| Compound | Space group | System | Functional | Remark | Result | experiment |
|---|---|---|---|---|---|---|
| hexagonal Co6SiGe2 | P-62m | - | HSE06 | - | D(E) averaged from about 0.2 eV below to about 0.2 eV above EF 0.285 states/eV per atom; spin polarization P close to the Fermi level -8.37 %; maximum spin magnetic moment on a single atom 1.901 μ_B | - |
| trigonal In2ScN3 | P3m1 | +1% biaxial strain in the (0001) plane | LAK | - | theoretical band gap Eg 1.25 eV | - |
| cubic GaN | - | +2.4% shear strain between [110] and [001] | PBEsol on HSE06 bands + SOC | - | mean mobility of electrons over crystal directions at 300 K 2070 cm² V⁻¹ s⁻¹; hole mobility μh at 300 K (averaged over directions) 149.1 cm² V⁻¹ s⁻¹ | GaN (zincblende, F-43m): hole mobility = 40 cm²/(V s) (8e+16 carriers per cm³, p-type, highest measured); unstrained GaN (β, F-43m): electron mobility = 760 cm²/(V s) (300 K) |
| rhombohedral GaCdPdBa | R3m | +2% uniaxial strain along [0001], other dimensions held | HSE06 | - | theoretical band gap Eg 0.00 eV | - |
| hexagonal Ag4PdSr | P-6m2 | - | PBEsol | - | mean atomic volume 20.1 Å³ per atom | - |
| monoclinic InWO4 | P2_1/c | - | HSE06 | - | D(E) averaged from about 0.4 eV below to about 0.4 eV above EF 0.313 states/eV per atom; shear modulus (VRH average) 77.82 GPa; Young's modulus (Voigt–Reuss–Hill average) 207.1 GPa; isotropic Poisson ratio (VRH) 0.330; isotropic aggregate VP 6.058 km/s; transverse acoustic velocity vT in polycrystalline form 3.049 km/s | - |
| trigonal ZnCdMnO3 | P-3m1 | - | LDA | not the ground state | D(E) averaged from about 0.4 eV below to about 0.4 eV above EF 0.267 states/eV per atom; spin polarization P close to the Fermi level 92.17 %; maximum spin magnetic moment on a single atom 4.334 μ_B | - |
| trigonal YLa2O3 | P-3m1 | +2.4% biaxial strain in the (0001) plane, other dimensions held | WC | - | D(E) averaged from about 0.2 eV below to about 0.2 eV above EF 0.488 states/eV per atom | - |
| tetragonal SnGaAu2Sr | I-4m2 | - | r2SCAN | - | basal-plane ρe-ph at 300 K 19.53 μΩ·cm; c-axis electron-phonon resistivity at 300 K 37.46 μΩ·cm; electron-phonon mass enhancement parameter λ 0.688; electron mean free path λ (300 K) 5.886 nm | - |
| cubic InBa3O | Pm-3m | - | r2SCAN | - | mean atomic volume 33.3 Å³ per atom | - |
| rhombohedral SnBaKRbI6 | R3 | - | SG4 | doubtful: it includes the strain energy of another functional's geometry | alloy formation enthalpy from the R3 parent compounds K2BaSnI6 and Rb2BaSnI6 1.152 meV atom⁻¹ | - |
| Ta4Te5Se3 | Cm | - | HSE06+D3(BJ) | - | D(E) averaged from about 0.4 eV below to about 0.4 eV above EF 0.432 states/eV per atom | - |
| LaAuAs | P63/mmc | - | LDA | - | ΔEf -1.00 eV/atom | - |
| monoclinic CsHSe | P2_1/m | - | r2SCAN | - | reciprocal of the direction-averaged inverse hole effective mass 1.039 mₑ | - |
| monoclinic AlGa2B2P5 | Cm | - | r2SCAN | - | theoretical smallest direct gap 0.820 eV | - |
| tetragonal MoYSi | P4/nmm | - | SevenNet-l3i5 (machine-learned potential) | - | bulk modulus 84 GPa | - |
| wurtzite ZnO | P63mc | -2.25% biaxial strain in the (10-10) plane | PET-MAD-S 1.6 (machine-learned potential) | - | mean κ_lat (T = 300 K) 50.41 W/mK; in-plane (⊥ c) lattice thermal conductivity at 300 K 47.07 W/mK; c-axis component of the lattice thermal conductivity tensor at 300 K 57.08 W/mK; isotopically pure lattice thermal conductivity κ_pure at 300 K, averaged over x, y and z 56.91 W/mK | unstrained ZnO (P63mc): thermal conductivity = 54 W/(m K) (single crystal, along c, 300 K); unstrained ZnO (hexagonal, P63mc): thermal conductivity = 54 W/(m K) (300 K, mean over crystal axes); unstrained ZnO (wurtzite, P63mc): thermal conductivity = 60 W/(m K) (in the basal plane) |
| SrCaPd2O6 | Amm2 | - | SevenNet-l3i5+D3(BJ) (machine-learned potential) | - | lowest q = 0 optical phonon frequency ν_opt (minus sign if imaginary) 115.1 1/cm | - |
| cubic Fe4RuNb | F-43m | - | MACE-MPA-0 (machine-learned potential) | - | mean atomic volume 12.9 Å³ per atom | - |
| monoclinic PbNb5 | P2/m | - | r2SCAN | - | mean atomic volume 18.9 Å³ per atom | - |
| trigonal PtHf3S3Se5 | P3m1 | - | LDA | doubtful: it includes the strain energy of another functional's geometry | ΔEf -1.26 eV/atom | - |
| Ti6Ga2O | Fm-3m | - | r2SCAN | without LO-TO splitting | highest optical phonon frequency at Γ 497 1/cm | - |
| ErVO4 | I41/a | - | MS1 | - | maximum spin magnetic moment on a single atom 2.908 μ_B | - |
| monoclinic Cd3PFI2 | Pm | - | MS-PBEl | doubtful | reciprocal of the direction-averaged inverse hole effective mass 0.361 mₑ | - |
| HfThCl8 | I-4m2 | +1% biaxial strain in the (110) plane | PBEsol | - | static dielectric constant ε0 12.7 | - |
| Zr3Ti3Ge2As | P-62m | -1% biaxial strain in the (0001) plane | PBEsol | without LO-TO splitting | highest optical phonon frequency at Γ 321 1/cm | - |
| trigonal In6P4AsSb | P3m1 | - | r2SCAN | without LO-TO splitting | highest optical phonon frequency at Γ 325 1/cm | - |
| monoclinic ordered Ga0.5Al0.5P0.75Sb0.25 | C2 | - | GFN1-xTB (tight binding) | - | Debye temperature from elastic constants 356.7 K | - |
| rhombohedral Ni2SrSi | R-3m | - | r2SCAN | - | in-plane ρλ product 7.247 10⁻¹⁶ Ω m²; ρ0λ along c 96.69 10⁻¹⁶ Ω m² | - |
| rhombohedral BiNaTe2 | R3m | - | PET-MAD-S 1.6 (machine-learned potential) | - | elastic tensor component C44 6.41 GPa; isotropic Poisson ratio (VRH) 0.324; isotropic aggregate VP 2.666 km/s; transverse acoustic velocity vT in polycrystalline form 1.359 km/s; Debye temperature from elastic constants 140.3 K | - |
| TiSiC2 | P63mc | - | PBEsol | - | mean atomic volume 11.6 Å³ per atom | - |
| LaPdBi2 | P4/nmm | - | HSE06 | - | mean atomic volume 27.3 Å³ per atom | - |